First-principles data

SrCu4Sn (F-43m), Fe substituting for Cu, 1 in 16 by MACE-MPA-0 (machine-learned potential) -> energy of substitution 0.94 eV
HfCrRuAl (F-43m) by r²SCAN+SOC (remark: doubtful: the gap is so narrow that the bands may be inverted) -> hole effective mass (harmonic mean over directions) 0.135 m_e
Cu2MoSe4 (P-42m), freestanding sheet, 2 layers by LAK -> electron affinity (EA) 4.31 eV
Au6Ag5Sn (C2/m), (010) surface, 4.4 Å film by PBEsol -> electron work function 4.66 eV
La3CoAl3Sn2 (P-62m), (10-10) surface, 6.4 Å film by r2SCAN -> electron work function 3.46 eV
WRuNi2Si5 (C2) by r²SCAN-L -> DOS within ~0.4 eV of E_F 0.363 states/eV per atom
Pd2Te3 (R-3m), neutral vacancy on the Te sublattice (6-fold site), 35-atom cell by PBEsol -> DOS within ~0.4 eV of E_F 0.548 states/eV per atom
ordered PbS0.75Se0.25 (P21/m), (010) surface, 8.4 Å film by PBEsol -> electron affinity (EA) 3.46 eV
ordered V6Mo0.5W0.5 (P-1) by PET-OMat-S (machine-learned potential) -> v_t (polycrystal) 1.790 km s⁻¹, θ_D^el 252.6 K
Zn3S2Te (P63mc) by HSE06 -> ΔH_f -0.78 eV/atom
LaYAuZn (F-43m), neutral Au antisite on the Zn site, 32-atom cell by HSE06 -> DOS within ~0.4 eV of E_F 0.623 states/eV per atom
cadmium metastannate (P21/m) by LDA -> average electron effective mass 0.19 m_e